DFT results

Crystal & Symmetry & Functional & m_h* (harmonic average over directions) [m₀] \\
\hline
Rb2TlInTe2 & Pm, no. 6 & DFT-LDA & 0.706 \\